Calculated properties

DFT-PBEsol run on In5GaAlP7 [R3m], neutral P vacancy (site 7 of 7), 42-atom cell (remark: doubtful: the moment doesn't fit the electron count, so bands are partly filled on this k-mesh) finished: total magnetic moment per cell = 0.766 μ_B, maximum local spin moment = 0.080 μ_B
HSEsol run on GaCo2Sc3 [P4/mmm, tetragonal], point defect Sc_Ga×, 24-atom host supercell (remark: doubtful) finished: total magnetic moment per cell = 5.333 μ_B
AM05 run on Li2CsH3O3 [P21/m, monoclinic], point defect P_O (site 2 of 3), P doping level: 16.7% finished: total magnetic moment per cell = 1 μ_B, maximum local spin moment = 0.084 μ_B
DFT-r2SCAN run on MnTe [I-4m2, tetragonal], point defect Sb_Te, substitution level 1/16 (remark: doubtful: the cells may be in different spin or electronic states, so their differences needn't come from the stated change) finished: total magnetic moment per cell = 0.000 μ_B
r2SCAN+rVV10 run on ordered K1.5Na0.5ZnSn [Pm, monoclinic], point defect V_K× (site 2 of 3), 32-atom host supercell (remark: doubtful: the moment doesn't fit the electron count, so bands are partly filled on this k-mesh) finished: total magnetic moment per cell = 0.750 μ_B, maximum local spin moment = 0.097 μ_B
DFT-r2SCAN run on TlBaO6I [P312, trigonal], point defect Cu_i×, 27-atom host supercell finished: total magnetic moment per cell = 1 μ_B, maximum local spin moment = 0.640 μ_B
N12 run on Zn2Cd3MgO6 [Cm, monoclinic], point defect Mn_Zn (site 1 of 2), substitution level 1/4 (remark: doubtful: the moment doesn't fit the electron count, so bands are partly filled on this k-mesh) finished: total magnetic moment per cell = 4.897 μ_B, maximum local spin moment = 4.182 μ_B
DFT-HSE06 run on CrCoLi2O4 [P2/m, monoclinic], point defect Ni_Co, substitution level 1/8 finished: total magnetic moment per cell = 1 μ_B, maximum local spin moment = 2.816 μ_B
v2-sregTM run on CrW2Se4Te2 [P3m1, trigonal], point defect As_Se (site 1 of 4), substitution level 1/16 (remark: doubtful: the moment doesn't fit the electron count, so bands are partly filled on this k-mesh) finished: total magnetic moment per cell = 8.686 μ_B, maximum local spin moment = 2.599 μ_B
DFT-PBEsol run on W2Ba3O9 [R-3c, rhombohedral], point defect Rh_W, substitution level 1/4 finished: total magnetic moment per cell = 3 μ_B, maximum local spin moment = 1.020 μ_B
r2SCAN+D3(BJ)-ATM run on ordered W0.75Mo0.25SSe0.5Te0.5 [P3m1, trigonal], point defect As_S (site 4 of 4), substitution level 1/16 (remark: doubtful) finished: total magnetic moment per cell = 0.240 μ_B, maximum local spin moment = 0.026 μ_B
TASK run on Ga2Si2O7 [C2/m], Pb substituting for Ga, 1 in 8 finished: total magnetic moment per cell = 1 μ_B, maximum local spin moment = 0.296 μ_B
optB86b-vdW run on Ti2AgAl3 [R-3m], neutral He interstitial, 24-atom cell (remark: doubtful) finished: total magnetic moment per cell = 1.325 μ_B, maximum local spin moment = 0.183 μ_B
DFT-PBEsol run on In3Sc2YN6 [P4/mmm, tetragonal], point defect V_Y×, 48-atom host supercell (remark: doubtful: the moment doesn't fit the electron count, so bands are partly filled on this k-mesh) finished: total magnetic moment per cell = 0.693 μ_B, maximum local spin moment = 0.071 μ_B
DFT-r2SCAN run on Sr2RuTlO6 [C2/m], La substituting for Sr, 1 in 6 (remark: not the ground state) finished: total magnetic moment per cell = 8 μ_B, maximum local spin moment = 1.638 μ_B
DFT-r2SCAN run on wurtzite MgTe [P63mc], Ir substituting for Mg, 2.78% Ir finished: total magnetic moment per cell = 3 μ_B, maximum local spin moment = 1.626 μ_B
DFT-PBEsol run on RuLaBa2O6 [P-1, triclinic], point defect V_O× (site 2 of 3), 30-atom host supercell (remark: not the ground state) finished: total magnetic moment per cell = 7 μ_B, maximum local spin moment = 1.340 μ_B
DFT-PBEsol run on wurtzite GaN [P63mc], Au substituting for Ga, 1 in 18 finished: total magnetic moment per cell = 2 μ_B, maximum local spin moment = 0.475 μ_B
DFT-PBEsol run on TaTlF6 [R-3, rhombohedral], point defect Zn_Tl, substitution level 1/4 finished: total magnetic moment per cell = 1 μ_B, maximum local spin moment = 0.454 μ_B
DFT-PBEsol run on kesterite-type ZnCu2GeS4, point defect Co_Ge, substitution level 1/5 finished: total magnetic moment per cell = 1 μ_B, maximum local spin moment = 1.038 μ_B
DFT-r2SCAN run on rock-salt SnSe, point defect Mo_Sn, substitution level 1/16 (remark: doubtful: the moment doesn't fit the electron count, so bands are partly filled on this k-mesh) finished: total magnetic moment per cell = 3.751 μ_B, maximum local spin moment = 2.768 μ_B
r2SCAN+rVV10 run on IrO2 [P42/mnm, tetragonal], vanadium replacing Ir, substitution level 1/8 (remark: doubtful) finished: total magnetic moment per cell = 1.55 μ_B
vdW-DF-cx run on CuAsO4 [C2/c], neutral Cu vacancy, 36-atom cell finished: total magnetic moment per cell = 3 μ_B, maximum local spin moment = 0.638 μ_B
DFT-PBEsol run on Cu2Sc2Ba3O5S2 [I4/mmm, tetragonal], point defect Cd_Cu, substitution level 1/4 (remark: doubtful: the moment doesn't fit the electron count, so bands are partly filled on this k-mesh) finished: total magnetic moment per cell = 0.749 μ_B, maximum local spin moment = 0.138 μ_B